DFT (r2SCAN) predicts that orthorhombic Ca<sub>2</sub>Tb<sub>3</sub>GeSi<sub>2</sub> [Cmcm] (remark: 4f moments left out) has a net spin moment of 0.1 μB/atom.